Calculated properties

Ca3MoO5 (P21/c) by r²SCAN => largest atomic moment 0.99 μB, magnetisation 0.00 T, lead of parallel spins over the best other order -5 meV per magnetic atom
Mn4Ni7Zn (P4mm) by r²SCAN => largest atomic moment 3.63 μB, magnetisation 0.89 T, size of the spin polarisation at Fermi level 18 %, lead of parallel spins over the best other order -41 meV per magnetic atom
GeMo2N4 (Pc) by r²SCAN => largest atomic moment 0.92 μB, magnetisation 0.00 T, size of the spin polarisation at Fermi level 0.00 %, lead of parallel spins over the best other order -175 meV per magnetic atom
BiMn3O6 (P-1) by r²SCAN => largest atomic moment 3.69 μB, magnetisation 0.00 T, lead of parallel spins over the best other order -60 meV per magnetic atom
FeNi6O7 (P63/mmc) by r2SCAN+U => largest atomic moment 3.46 μB, magnetisation 0.00 T, lead of parallel spins over the best other order -101 meV per magnetic atom
CoCr2P3 (Pnma) by r²SCAN => largest atomic moment 1.88 μB, magnetisation 0.00 T, size of the spin polarisation at Fermi level 0.00 %, lead of parallel spins over the best other order -18 meV per magnetic atom
Ge2Sc3 (I4/mcm) by r²SCAN (remark: the magnetic order is undecided) => largest atomic moment 0.09 μB, magnetisation 0.04 T, size of the spin polarisation at Fermi level 10 %, lead of parallel spins over the best other order 1 meV per magnetic atom
BCo2MnRu2 (P63/mmc) by r²SCAN => largest atomic moment 3.24 μB, magnetisation 0.00 T, size of the spin polarisation at Fermi level 0.00 %, lead of parallel spins over the best other order -46 meV per magnetic atom
CrMoF6 (R-3) by r2SCAN+U => largest atomic moment 2.38 μB, magnetisation 0.00 T, lead of parallel spins over the best other order -8 meV per magnetic atom
BiCo2GaO5 (Cmcm) by HSE06+D3 => largest atomic moment 2.58 μB, magnetisation 0.00 T, lead of parallel spins over the best other order -6 meV per magnetic atom
CoAl2Se4 (P-3m1) by r2SCAN+rVV10 => largest atomic moment 2.42 μB
As4FeOY4 (R-3m) by r2SCAN+rVV10 => largest atomic moment 2.96 μB, magnetisation 0.00 T, size of the spin polarisation at Fermi level 0.00 %, lead of parallel spins over the best other order -110 meV per magnetic atom
NiV2O5 (C2/c) by r2SCAN+U (remark: the magnetic order is undecided) => largest atomic moment 1.69 μB, magnetisation 0.49 T, lead of parallel spins over the best other order 1 meV per magnetic atom
BiO6RuTc (P312) by r²SCAN => largest atomic moment 1.48 μB, magnetisation 0.00 T, lead of parallel spins over the best other order -183 meV per magnetic atom
Au2O5PtZr (Pm) by r²SCAN => largest atomic moment 0.43 μB, magnetisation 0.02 T, size of the spin polarisation at Fermi level 47 %, lead of parallel spins over the best other order -9 meV per magnetic atom
LaF (lanthanum monofluoride) (P321) by r2SCAN+rVV10 (remark: the magnetic order is undecided) => largest atomic moment 0.06 μB, magnetisation 0.01 T, size of the spin polarisation at Fermi level 2 %
AuFeSi2 (Cc) by r²SCAN => largest atomic moment 0.52 μB, magnetisation 0.00 T, size of the spin polarisation at Fermi level 0.00 %, lead of parallel spins over the best other order -6 meV per magnetic atom
Al2FeLa3O9 (P-3c1) by r2SCAN+U => largest atomic moment 3.99 μB, magnetisation 0.00 T, lead of parallel spins over the best other order -6 meV per magnetic atom
MgOs2O6 (C2/m) by r²SCAN => largest atomic moment 0.49 μB, magnetisation 0.00 T
Fe2SBr2 (C2/m) by r2SCAN+rVV10 => largest atomic moment 3.54 μB, magnetisation 0.00 T, size of the spin polarisation at Fermi level 0.00 %, lead of parallel spins over the best other order -67 meV per magnetic atom
FeHf (Cmcm) by r²SCAN => largest atomic moment 2.35 μB, magnetisation 0.00 T, size of the spin polarisation at Fermi level 0.00 %, lead of parallel spins over the best other order -30 meV per magnetic atom
AuBiEuO6Y (P-1) by r²SCAN (remark: the magnetic order is undecided) => largest atomic moment 6.00 μB, magnetisation 0.49 T, size of the spin polarisation at Fermi level 90 %, lead of parallel spins over the best other order 0.0 meV per magnetic atom
WO2 (Pbcn) by r2SCAN+U => largest atomic moment 0.89 μB, magnetisation 0.00 T, lead of parallel spins over the best other order -25.7 meV per magnetic atom
Cr3Pt3Tb2Te6 (P-3m1) by r²SCAN (remark: 4f moments left out; the magnetic order is undecided) => largest atomic moment 3.68 μB, magnetisation 0.16 T, size of the spin polarisation at Fermi level 8 %, lead of parallel spins over the best other order -364 meV per magnetic atom